Computed values

Within PBE, Y3LuO6 in No. 146 (+3.6% isotropic strain within the (0001) plane) (remark: doubtful) is found to have an energy relative to the unstrained cell of 33.20 meV/atom.
fluorite-type Al2Cu in Fm-3m was studied in r2SCAN+D4, where its density of states within about 0.2 eV of the Fermi level equals 0.267 states/eV per atom and its mean Fermi velocity equals 11.89 10⁵ m/s.
Within HSE06@PBE, NaPF4 in No. 166 is found to have a calculated band gap of 4.59 eV.
Within PBE+D3(BJ), BiSbGa2Te6 in No. 6 (uniaxially strained by -1.5% along [010]) is found to have a density of states within about 0.2 eV of the Fermi level of 0.364 states/eV per atom, an energy relative to the unstrained cell of 1.141 meV/atom and a uniaxial stress, positive in tension of -0.859 GPa.
Sc5AlN6 in No. 156 (in the Ga5AlN6 lattice) was studied in PBEsol, where its shear modulus (Hill average) equals 15.15 GPa, its Young's modulus (Hill average) equals 44.51 GPa, its elastic constant C11 equals 345.4 GPa, its elastic constant C12 equals 273.4 GPa and its elastic constant C13 equals 287.4 GPa.
Within PBE, WSiC2 in No. 156 is found to have a volume of 11.6 Å³/atom.
Within MACE-MPA-0 (machine-learned potential), Cd5HgS3Te3 in No. 156 is found to have a volume of 31.6 Å³/atom.
Ti2SeS in No. 44 (-0.75% isotropic strain within the (100) plane) was studied in PET-OMAD-S (machine-learned potential), where its volume equals 15.3 Å³/atom.